[r²SCAN+U+rVV10] Tl2WOF5 in I4mm: spontaneous magnetization = 0.074 T
[DFT-r2SCAN] Ca2Ru2Rh3B4 in Fmmm: average QTAIM charge of Ca = 1.41 e, average QTAIM charge of Ru = -0.43 e, average QTAIM charge of Rh = -0.42 e, average QTAIM charge of B = -0.17 e
[DFT-r2SCAN] Ag2SnSb in C2/m: Ag 4d partial density of states at the Fermi level per eV per Ag atom = 0.049, Sn 5s partial density of states at the Fermi level per eV per Sn atom = 0.072, Sn 5p partial density of states at the Fermi level per eV per Sn atom = 0.42, Sb 5s partial density of states at the Fermi level per eV per Sb atom = 0.041, Sb 5p partial density of states at the Fermi level per eV per Sb atom = 0.42
[DFT-r2SCAN] Sc5Ge3 in P6_3/mcm: number of electrons per f.u. not assigned to any atom = 0.20